Simulation summary

r²SCAN run on Y3MgZnGa (space group No. 8) finished: bulk modulus B = 59 GPa
HSE run on Sr2CaGa2Ge2 (space group No. 71) finished: density of electronic states g(E) within roughly 0.4 eV on either side of the Fermi level = 0.242 states/eV per atom